compound & symmetry & case & functional & remark & surface formation energy [J/m²] & lab value \\
\hline
monoclinic Ga2Pd6Sc(110) surface & C2/m, no. 12 & 7.7 Å film & HISS & doubtful: it includes the strain energy of another functional's geometry & 1.40 & - \\
tetragonal VOF(001) surface & P41212, no. 92 & 7.6 Å film & HSE & - & 1.50 & - \\
rhombohedral Cu2NiRu(11-20) surface & R3m, no. 160 & 7.7 Å film & r²SCAN & doubtful: the cells may be in different spin or electronic states, so their differences needn't come from the stated change & 2.26 & - \\
trigonal NbAlCN(11-20) surface & P3m1, no. 156 & 6.4 Å film & r2SCAN+SOC & doubtful: it includes the strain energy of another functional's geometry & 1.60 & - \\
monoclinic HgBa2PSb(010) surface & P21/m, no. 11 & 11.7 Å film & HSE & - & 0.64 & - \\
orthorhombic La4SbSe2S(110) surface & Imma, no. 74 & 12.2 Å film & HSE & doubtful: it includes the strain energy of another functional's geometry & 0.49 & - \\
Ru2CuAl3 & Cmmm & (010) surface, 18.7 Å film & LDA & doubtful: it includes the strain energy of another functional's geometry & 2.32 & - \\
LaSc2Al2 & P4/mbm & (100) surface, 12.8 Å film & GGA-PBEsol & - & 1.45 & - \\
rutile HfO2(001) surface & - & 9.6 Å film & MACE-MPA-0+D3(BJ) (machine-learned potential) & - & 2.10 & - \\
tetragonal Ni2CoV3(110) surface & P4/mmm, no. 123 & 8.9 Å film & HISS & doubtful: it includes the strain energy of another functional's geometry & 2.92 & - \\
rhombohedral B5SbAs4(11-20) surface & R3m, no. 160 & 6.9 Å film & PET-OMat-S (machine-learned potential) & - & 1.28 & - \\
Cd4HgS4Te & Imm2 & (100) surface, 6.4 Å film & HSE & - & 0.33 & - \\
monoclinic Ag2SrTe2(001) surface & C2/c, no. 15 & 13.5 Å film & r2SCAN+D3(BJ)-ATM & - & 0.24 & - \\
tetragonal IrCr(101) surface & P4/mmm, no. 123 & 6.4 Å film & r²SCAN & doubtful & 1.99 & - \\
monoclinic Mo4W2TaTi2(100) surface & C2/m, no. 12 & 6.4 Å film & r²SCAN & - & 3.22 & - \\
rhombohedral Al4RhIr2Ti(11-20) surface & R-3m, no. 166 & 6.4 Å film & PET-OMat-S (machine-learned potential) & not the ground state & 1.49 & - \\
tetragonal CuRu4Nb3(100) surface & I4/mmm, no. 139 & 4.4 Å film & r²SCAN & - & 2.34 & - \\
NiAs-type CoS(10-10) surface & P63/mmc, no. 194 & 14.3 Å film & HISS & doubtful: it includes the strain energy of another functional's geometry & 0.61 & - \\
tetragonal MgSeO4(100) surface & I-4, no. 82 & 8.1 Å film & LDA & - & 0.33 & - \\
tetragonal Zn4Au5Hf(110) surface & P4/mmm, no. 123 & 8.8 Å film & HSE & doubtful: it includes the strain energy of another functional's geometry & 1.03 & - \\
Co6Pd & I4/mmm & (100) surface, 6.3 Å film & N12 & doubtful: it includes the strain energy of another functional's geometry & 2.44 & - \\
tetragonal Au2YMg(110) surface & P4/mmm, no. 123 & 7.2 Å film & WC & doubtful: it includes the strain energy of another functional's geometry & 0.96 & - \\
tetragonal V2Ti2HfN5(110) surface & I4/mmm, no. 139 & 8.5 Å film & HSE & doubtful: it includes the strain energy of another functional's geometry & 1.16 & - \\
Ta & Im-3m & (311) surface, 5.4 Å film & r²SCAN & - & 3.00 & Ta (bcc, Im-3m): mean surface energy = 2.9 J/m² (best value, extrapolated to 0 K) \\
tetragonal W4Ti(100) surface & I4/m, no. 87 & 10.6 Å film & MACE-MPA-0 (machine-learned potential) & - & 3.29 & - \\
Hf2TaMoSi2 & Pmc21 & (010) surface, 16.5 Å film & vdW-DF-cx & doubtful: it includes the strain energy of another functional's geometry & 3.00 & - \\
tetragonal Al2AgTi(100) surface & I-4m2, no. 119 & 5.8 Å film & MACE-MPA-0 (machine-learned potential) & - & 1.48 & - \\
monoclinic IrFe2(110) surface & C2/m, no. 12 & 10.5 Å film & SevenNet-0 (machine-learned potential) & - & 2.78 & - \\
tetragonal ordered Ta0.5Nb0.5Mo(110) surface & P4/mmm, no. 123 & 4.5 Å film & r2SCAN+SOC & - & 2.86 & - \\
rhombohedral Ag2CaLi2P2(10-11) surface & R-3m, no. 166 & 3.6 Å film & r2SCAN+D4+SOC & - & 1.20 & - \\
Ca3InN3 & P63/m & (0001) surface, 5.0 Å film & r2SCAN+SOC & - & 0.64 & - \\
tetragonal Zn3CoTi4(110) surface & P4/mmm, no. 123 & 8.5 Å film & r²SCAN & doubtful & 1.70 & - \\